First-principles data

bixbyite yttrium sesquioxide, Bi substituting for Y (Bi_Y), charge -1, spin 1/2, on the Y site with 6 O at a mean 2.28 Å, about C3 symmetry, nucleus: Bi with 6 O at 2.37 to 2.61 Å, part of the defect and with the most spin by HSE06 (remark: this charge is never the stable one) -> Voronoi atomic spin population ρ 0.461 electrons, s contribution to the site's PAW-sphere spin magnetisation -0.003 electrons, Np↑ − Np↓ in the atom's PAW sphere 0.292 electrons, d-orbital spin population in the atom's PAW sphere 0.003 electrons
reaction Rh(EtCp)(chd)(g) + 17/2 H2(g) → Rh(s) + C6H6(g) + 7 CH4(g), chd: 1,3-cyclohexadiene by ωB97M-V with measured sublimation enthalpies (remark: this method missed its lab check) -> change in enthalpy on reaction, ΔH, at 298 K -7.20 eV
lone Sn adatom on the bare (010) face of NiSi (space group No. 62 in the Pnma setting, b shortest) by transition-state theory on r2SCAN+rVV10 (remark: this method missed its lab check on barriers; probably depends on the cell's size; the thin slab distorts; the surface is metastable, as it has a lower form) -> per-path rate constant for hopping in the lowest-barrier direction at 25 °C 1.4 s⁻¹, per-path rate constant for hopping in the lowest-barrier direction at 100 °C 410 s⁻¹, per-path rate constant for hopping in the lowest-barrier direction at 250 °C 260000 s⁻¹, per-path rate constant for hopping in the lowest-barrier direction at 400 °C 9.4e+06 s⁻¹
In-Ga-Zn oxide (amorphous, 1:3:6 metal atomic ratio), O atom (bonded to 1 In and 3 Zn; 2.57 Å from the defect) at an O vacancy holding one H (charge -1; as H on metal; the missing O was bonded to 1 In, 1 Ga and 2 Zn; nearest metals Zn at 1.5 Å, Ga at 1.7 Å, Zn at 2.0 Å, In at 2.6 Å and Ga at 3.5 Å) by HSE06 on r2SCAN geometries (remark: such values missed their lab check; a learned potential made the glass; metals trap two of the electrons, and in HSE06 such forms are almost never as stable as charge +1) -> ¹⁷O quadrupole coupling constant (C_Q) -1.91 MHz
amorphous Al₂O₃ MIM capacitor with W(110) electrodes, W atom (bonded to 1 O at 2.10 Å and 8 W at 2.62 to 3.15 Å; in the electrode's outer plane) in a stack by r²SCAN (remark: one small model of the interface; the stack has a lower, rebuilt form) -> Bader partial charge q of tungsten (ground state) 0.20 e
platinum dialuminide (PtAl₂) (Fm3̄m), fluorite, sheared on the (111) plane in the [1̄1̄2] direction, all other stresses relaxed to zero by r²SCAN -> E_strain at shear strain γ = 1.4% 0.4 meV/atom, E_strain at shear strain γ = 3.5% 2.5 meV/atom, E_strain at shear strain γ = 7% 9.1 meV/atom, E_strain at shear strain γ = 8.8% 13.5 meV/atom
ruthenium monoaluminide (RuAl) (Pm3̄m), pair of substitutional copper (replacing ruthenium) and interstitial nitrogen atoms, CsCl-type structure, 108-site supercell, separation 2.18 Å, 2 shared host neighbours, N with 2 Al and 3 Ru neighbours by r²SCAN -> closest N-Al contact 1.82 Å
[Sb(H₃SiO₄)(OH)₂] species in an aqueous medium, trigonal pyramidal, singlet, ligand bound by 1 O, protonated at O ×3; ligand, in any protonation state: silicate by B3LYP-D4/C-PCM with no outer waters -> bond distance d(O–H) for the H with the most positive atomic charge 0.969 Å, zero-point energy correction 194.8 kJ mol⁻¹, number of atoms directly bonded to the antimony atom 3
clean Ir(111) single-crystal surface, ordered monolayer of the carboxylic acid C11H5F17O2 (R-COOH → RCOO* + ½ H2, R = 1H,1H,2H,2H-perfluorodecyl), coverage 2.24 molecules nm⁻², 1 per surface cell by rev-vdW-DF2 (remark: not checked against measurements; a thicker slab probably binds a little more strongly) -> reaction energy per molecule relative to the uncoated surface and gas-phase molecules (negative = favorable) -1.27 eV, ΔE_rxn per unit area (vs uncoated surface + gas, negative if exothermic) -2.9 eV/nm²
In-Ga-Zn oxide (amorphous, 3:2:1 metal atomic ratio), O atom (bonded to 2 Ga and 1 Zn; to 2 Ga and 2 Zn without the defect; 3.66 Å from the defect) at interstitial H (charge -1; as a hydroxyl; nearest metals Ga at 2.4 Å, In at 2.8 Å, Zn at 2.9 Å, Zn at 3.0 Å and Ga at 3.6 Å) by LAK on r2SCAN geometries (remark: such values missed their lab check; a learned potential made the glass; it may ionize in a larger cell; metals trap two of the electrons, and in HSE06 such forms are almost never as stable as charge +1; includes a lasting rearrangement of the glass; the sign means little, as η is near 1) -> ¹⁷O quadrupole coupling constant (C_Q) -3.45 MHz
zinc-blende GeSi, Cu substituting for Si (Cu_Si), chemically ordered alloy, total spin moment of 0 μ_B in the -1 charge state and 1 μ_B in the -2 charge state by DD-r2SCAN + one-dimensional multiphonon theory with HSE06 coupling (remark: the spin is unsure; other routes probably dominate; such values missed their lab check badly, and real capture can be far faster) -> electron-capture cross section of the -1 charge state at 300 K, direct multiphonon process 2e-21 cm²
amorphous In-Ga oxide (In:Ga = 3:1), hydroxyl's H at an O vacancy holding two H (charge +2) by LAK on r2SCAN geometries (remark: such values missed their lab check, which had only other elements; a learned potential made the glass; some sites include a lasting rearrangement of the glass) -> avg. absolute ²H QCC (C_Q, 8 sites) 0.227 MHz, minimum magnitude of the ²H quadrupolar coupling constant C_Q over 8 sites 0.147 MHz, highest absolute value of C_Q(²H) across 8 sites 0.290 MHz, 1σ variation over 8 sites in the unsigned ²H NMR quadrupolar coupling C_Q 0.050 MHz, ²H C_Q magnitude (mean of the 4 sites on O bonded to 2 In and 1 Ga) 0.242 MHz, mean absolute value of C_Q(H-2) over the 3 sites where its O neighbour is bonded to 3 In 0.212 MHz
β-gallium sesquioxide (C2/m), Cl–N defect pair (Cl_O–N_O), charge +1, spin 1/2, on the O site with 3 Ga at a mean 1.91 Å and the O site with 3 Ga at a mean 1.87 Å, about C1 symmetry, nucleus: Ga with 3 O at 1.83 to 1.86 Å and 1 N at 1.90 Å, 1.9 Å from the atom with the most spin by PBEsol on HSE06 geometries (remark: the isotropic part lacks core polarization) -> A_iso(⁶⁹Ga) -109 MHz, axial hyperfine coupling constant b of ⁶⁹Ga (with A∥ = a + 2b) 2.55 MHz
H₂O₂ precursor or reactant on an unpassivated β-Si₃N₄(0001) surface, coverage 0.67 per nm², reacted: split into 2 × OH (on Si), 1 O-O bond opened by r2SCAN+rVV10 (remark: not checked against measurements; the surface is metastable, as it has a lower form; other products may be lower) -> E_ads for reactive adsorption from the gas phase (negative if exothermic) -6.72 eV
tungsten hemicarbide (W₂C) (P3̄1m), O at a vacancy trap on the C sublattice, symmetry-distinct C site of lowest energy, 4 O–W and 2 O–C contacts by r2SCAN+rVV10 on rescaled r2SCAN geometries (remark: not checked against measurements; includes the vacancy's move to another kind of site) -> vacancy trapping energy of interstitial oxygen neglecting zero-point energy (positive when trapping is favorable) 0.71 eV, O–vacancy binding energy (relative to interstitial O, positive for attraction, with r2SCAN ZPE correction) 0.70 eV
a free-standing (11-20) film of 8 cation layers cut from hexagonal (P-3m1) La2O3, indexed on a 3.9 × 3.9 × 6.1 Å cell, with 2 H2O taken up on each face per 41 Å² cell by r2SCAN+rVV10 (remark: not checked against measurements) -> avg. bond length of surface O (CN = 4) 2.49 Å, average Bader charge of 4-fold coordinated surface O -1.40 e, avg. M–OH bond length (surface OH, bound to 2 cations) 2.60 Å, average Bader charge of surface OH bonded to 2 cations -0.78 e, avg. M–OH bond length (surface OH, bound to 3 cations) 2.52 Å, average Bader charge of surface OH bonded to 3 cations -0.74 e
clean GaN(101̄0), C atom (bonded to O and W, and to N of the surface) of intact adsorbed W(CO)6, at a coverage of 1.01/nm² by r2SCAN on r2SCAN+rVV10 geometries (remark: at best metastable, as a reacted form is lower) -> ground-state partial charge on C from Bader analysis 1.04 e
bare Mo(110), band of the symmetric Ru-C stretch of CH2 bonded to C and Ru (one mode per cell) at the reacting site after the step Ru(dmbd)(CO)3 → Ru(dmbd)(CO)2* + CO* (dmbd = 2,3-dimethylbutadiene), 1.1 nm² cell by rev-vdW-DF2 (remark: not checked against measurements; the product may have lower forms) -> surface-normal component of the infrared intensity per cell 1.6 km/mol
the reaction SiH2I2* → SiHI2* + H* on Ru/Si-terminated CsCl-type RuSi(110) precovered with 12.3 O per nm², 0.97 nm² cell by harmonic transition-state theory on r2SCAN+rVV10//rev-vdW-DF2 (remark: the same calculation in rev-vdW-DF2 missed its lab check on clean surfaces' barriers; the surface itself rearranges; the layer rearranges into a lower form than its reference; it may split as it lands; the layer has a lower arrangement that the search missed; counts from the reactant's rearranged layer; the search may have missed a lower arrangement of the layer; may include a further rebuilding of the surface) -> log₁₀ of the forward rate constant kf (s⁻¹) at 200 °C 1.6, log₁₀ of the forward rate constant kf (s⁻¹) at 300 °C 3.5, log₁₀ of the forward rate constant kf (s⁻¹) at 400 °C 4.8
gas-phase reaction Mo(OH)₂Cl₂ + H₂O → Mo(OH)₃Cl + HCl by transition-state theory with Eckart tunneling on PW6B95-D3(BJ)//ωB97X-D3(BJ) (remark: the same calculation in ωB97M-V missed its lab check on rates; overstated, as the saddle lies below the reactants) -> log₁₀[k∞(100 °C)/(cm³ molec⁻¹ s⁻¹)] -14.7, log₁₀[k∞(200 °C)/(cm³ molec⁻¹ s⁻¹)] -14.2, log₁₀[k∞(300 °C)/(cm³ molec⁻¹ s⁻¹)] -14.1, log₁₀[k∞(400 °C)/(cm³ molec⁻¹ s⁻¹)] -14.0
GaAlSb2 (P-4m2), Ni on Al's site, an ordered alloy by r2SCAN+rVV10 with HSE06 band edges (remark: unreliable, as a larger cell changes the relaxation energy greatly; this method missed its lab check on levels) -> Franck-Condon shift dFC for capture of an electron by a center of charge 0 0.15 eV, avg. phonon energy (e⁻ capture at q = 0) 16 meV
zinc-blende AlAs (F-43m), In on Al's site next to a vacancy of Al, in the lowest form on its migration path by PBEsol (remark: a rival form or path lies close; not checked against measurements) -> relaxation volume ΔV_rel of the -3 charge state, Fermi energy at the valence band edge -6.2 Å^3, relaxation volume for q = -3, EF at the CBM 5.0 Å^3
BP (F-43m) with Si on 3.12% of the B sites (1.3×10²¹ cm⁻³), periodic array of neutral dopants, at the undoped r2SCAN lattice, no spin-orbit coupling by TASK on r2SCAN geometries (remark: not checked against measurements) -> impurity potential seen by electrons 0.04 eV from EC at a crystal momentum transfer of 0.69 Å⁻¹ (rms matrix element × V_cell) 10 eV Å³
aluminium antimonide (AlSb) (F4̄3m), Hf substituting for Al (Hf_Al), q = +1, defect density 1×10²⁰ cm⁻³, without phonon-carrier scattering by PBEsol (partly with r2SCAN force constants) + T-matrix and Boltzmann transport (remark: the same calculation in r2SCAN missed its lab check on dopants that give free carriers; the defect's scattering is probably a little low) -> average inverse phonon lifetime due to defects at 0.5 THz 0.42 ns⁻¹, average inverse phonon lifetime due to defects at 1 THz 27 ns⁻¹, average inverse phonon lifetime due to defects at 1.5 THz 120 ns⁻¹, average inverse phonon lifetime due to defects at 2 THz 69 ns⁻¹, average inverse phonon lifetime due to defects at 3 THz 18 ns⁻¹
aqueous cleavage of the Si-Si bond of Si(OH)-Si at a corner of a ten-atom silicon cage capped with H, as on a (111) face (a cluster model of silicon), by OH⁻ with N(CH₃)₄⁺, 3 additional explicit water molecules, 1 M preassociated etchant, direct pathway without adduct formation by r2SCAN-D4/SMD//B3LYP-D4 (remark: this method missed its lab check) -> ΔGRC relative to isolated reactants (T = 25 °C) -27.2 kJ mol⁻¹, Gibbs energy of activation Δ‡G at 25 °C for step 1 (silicon–oxygen bond formation, silicon–silicon bond cleavage and hydrogen transfer) referenced to the separated reactants 40.6 kJ mol⁻¹, intermediate free energy referenced to the free reactants (bond broken, entering group bonded to the centre, 25 °C) 1.6 kJ mol⁻¹, relative Gibbs energy of TS2 (hydrogen transfer, 25 °C, separated reactants as zero) 4.1 kJ mol⁻¹, product-complex free energy at 25 °C, referenced to the free reactants -85.1 kJ mol⁻¹
crystalline ZnTe (F-43m) containing 6.25 Sb_Te impurities per hundred Te sites (1.1×10²¹ cm⁻³), periodic dopant array, charge state q = 0, cell fixed to the undoped r2SCAN+rVV10 lattice, no SOC by TASK on r2SCAN geometries (remark: not checked against measurements) -> distance of the Fermi level below the top of the valence band when as many holes are added to the undoped host's rigid bands 0.258 eV, electronic density of states at EF from the undoped band structure, held rigid with the same number of valence band holes 6.8e+21 per eV per cm³
BaTiO₃-based perovskite alloy with 1 Ta on the Ti sublattice and 1 N on the O sublattice per 8 formula units, most stable ordering identified (Cm), optimized at zero stress by r2SCAN+rVV10 (remark: not checked against measurements) -> effective coordination number (ECN) of titanium 5.1, maximum titanium offset with respect to its site in the ideal structure 0.20 Å, average Ta–ligand bond length 2.007 Å, smallest nearest-neighbor distance around Ta 1.887 Å, effective coordination number (ECN) of tantalum 5.6, maximum tantalum offset with respect to its site in the ideal structure 0.17 Å
all-amorphous Hf₀.₅Zr₀.₅O₂-on-SiO₂ stack, interstitial H (charge +1; 4.6 Å into the amorphous Hf0.5Zr0.5O2 from the interface; nearest its centre are H at 0.0 Å, O at 1.0 Å and O at 2.2 Å) in a stack by PBEsol on HSE06 geometries (remark: atoms' shifts narrowly missed their lab check; one small model of the interface) -> change in initial-state O 1s binding energy caused by the defect at one atom 3.3 Å from its centre 0.17 eV, change in initial-state O 1s binding energy caused by the defect at one atom 3.4 Å from its centre 0.06 eV, change in initial-state O 1s binding energy caused by the defect at one atom 3.5 Å from its centre 0.31 eV
4H-carborundum (P6₃mc), B–Mg defect pair (B_Si–Mg_Si), kk configuration on Si sites, total magnetic moment 2 μ_B for q = -1 and 1 μ_B for q = -2 by HSE06 (remark: the spin is unsure) -> (-/2-) level relative to the valence band maximum 1.05 eV, (-/2-) level's depth below the conduction band minimum 2.09 eV
indium gallium oxide (amorphous, 1 In per 2 Ga), In atom (with a share of the trapped electrons; neighbours O at 2.10, 2.10 and 2.19 Å; nearest metal Ga at 2.67 Å; 1.67 Å from the defect) at an O vacancy (charge 0; the missing O was bonded to 1 In and 2 Ga; nearest metals In at 1.7 Å, Ga at 1.8 Å, Ga at 2.8 Å, Ga at 3.1 Å and In at 3.3 Å) by r²SCAN (remark: such values missed their lab check, which had only other elements; a learned potential made the glass; includes a lasting rearrangement of the glass) -> ¹¹⁵In C_Q -336 MHz, ηQ 0.86
quartz (silicon(IV) oxide) (P3₂21), Ge–Zr defect pair (Ge_Si–Zr_Si), charge -1, spin 1/2, about C1 symmetry, nucleus: O with 2 Si at 1.61 to 1.62 Å, 3.2 Å from the atom with the most spin by HSE06 (remark: a lower, rearranged state exists) -> smallest-magnitude principal value of the ¹⁷O hyperfine tensor -8.25 MHz, oxygen-17 hyperfine interaction tensor eigenvalue with the middle absolute value -8.31 MHz, principal component of A(¹⁷O) with the largest absolute value -11.7 MHz, core-polarisation term of the isotropic ¹⁷O HFCC 0.55 MHz
aqueous Al–N oxidation reaction between Br₂ and the Al(OH)₂(H₂O)–NH₂ molecular cluster model of AlN, 3 extra explicit H2O, [etchant] = 1 M, multistep oxidation pathway by r2SCAN-D4/SMD//B3LYP-D4 (remark: this method missed its lab check; a structure keeps a stray imaginary mode; includes the metal's uptake of water; the metal may hold too few waters) -> G_rel of the 3rd TS (Al-N bond-breaking step, T = 25 °C, zero at isolated reactants) 28.9 kJ mol⁻¹